DFT results

NaCl-type PuBi / PBEsol+SOC (remark: not the ground state) / magnetization M: 2.39 μ_B/atom